First-principles data

β-MoB2, neutral interstitial oxygen atom (O(i)), B-rich environment, 24 atoms per supercell
functional: PBE
remark: doubtful: it includes the strain energy of another functional's geometry
formation energy E_f: 2.32 eV

monoclinic HfZrTi2Si8 (Cm), vanadium-for-titanium substitution, sublattice concentration 1/4
functional: r2SCAN
ΔE_sub: 1.06 eV

trigonal NiCuAl3 (P-3m1)
functional: PBEsol
computed energy gap: 0.00 eV

rhombohedral BiSbSe2Te (R3m), two-dimensional crystal, 2L
functional: r2SCAN+D3(BJ)
remark: doubtful
VBM depth below vacuum: 5.50 eV

rhombohedral BaCP2(10-10) surface (R-3m), 9.0 Å slab
functional: LDA
computed energy gap: 0.83 eV

rhombohedral TiCrC2 (R-3m), neutral titanium monovacancy (V(Ti)), 28-atom host supercell, chemical potentials taken from the elemental phases
functional: PBEsol
formation energy E_f: 5.72 eV

orthorhombic HfZrN2(100) surface (Pmmn), 4.7 Å slab
functional: PBE
vacuum work function: 3.61 eV

trigonal CsRbCl2(10-10) surface (P-3m1), 12.0 Å slab
functional: HSE06@PBE
computed smallest valence-to-conduction band gap at the same k-point: 5.873 eV

tetragonal MgHg2 (I4/mmm), neutral interstitial hydrogen atom (H(i)), Hg-rich environment, 27 atoms per supercell
functional: PBE
formation energy E_f: 0.81 eV

B1 ZrN(001) surface, 9.1 Å slab
functional: PBE
remark: doubtful: it includes the strain energy of another functional's geometry
specific surface energy: 1.38 J/m2

cubic TaCoW2 (F-43m)
functional: r2SCAN
remark: not the ground state
DOS within ~0.4 eV of E_F: 0.459 states/eV per atom
electron spin polarization in an energy window around E_F: 29.93 %
maximum site-projected spin moment: 1.664 μB

cubic C(111) surface (Fd-3m), H-terminated 4.1 Å slab
functional: HSE06@PBE
computed smallest valence-to-conduction band gap at the same k-point: 3.836 eV
measured: bulk C (diamond, Fd-3m): smallest direct gap = 7.3 eV (298 K)

In2PAs (R3m), (11-20) surface, 8.6 Å film
functional: PBE+D4
remark: doubtful: it includes the strain energy of another functional's geometry
specific surface energy: 0.69 J/m2

monoclinic CdGaAlTe4 (C2)
functional: LDA
directionally averaged hole effective mass (harmonic mean): 0.239 mₑ

rhombohedral Sb2Te3 (R-3m), two-dimensional crystal, 2L
functional: LDA (VWN)
computed smallest valence-to-conduction band gap at the same k-point: 0.407 eV

ZrHfTi2O8 (P2)
functional: PBE
formation enthalpy: -3.27 eV per atom

In5AlSb6 (Pmm2), neutral In-on-Sb antisite (site 3 of 4), 24-atom cell, from the pure elements
functional: PBE
remark: doubtful: it includes the strain energy of another functional's geometry
formation energy E_f: 1.36 eV

tetragonal RhCuAl4 (I422)
functional: PET-OMAD-S (machine-learned potential)
formation enthalpy: -0.45 eV per atom

rhombohedral In2GaAlSb4(11-20) surface (R3m), 11.4 Å slab
functional: PBE
average nearest-neighbor distance: 2.746 angstrom
vertical distance between the film's topmost and bottommost nuclei: 10.02 angstrom
separation of the closest pair of atoms: 2.665 angstrom

orthorhombic Pd2GeSi(100) surface (Pmn2_1), 6.9 Å slab
functional: revPBE
vacuum work function: 4.32 eV

WN (P63mc), (10-10) surface, 10.0 Å film
functional: PBEsol
vacuum work function: 4.90 eV
measured: WN (phase not stated): work function = 5 eV

orthorhombic AlGa2PAs2(100) surface (Imm2), 4.0 Å slab
functional: HSE06@PBE
computed energy gap: 2.57 eV

monoclinic Si2GeC (Cm)
functional: r2SCAN
DOS within ~0.4 eV of E_F: 0.111 states/eV per atom

4H-SiC (P63mc), (10-10) surface, 8.0 Å film, hydrogen-capped
functional: PBE+D3
electron affinity χ: 2.28 eV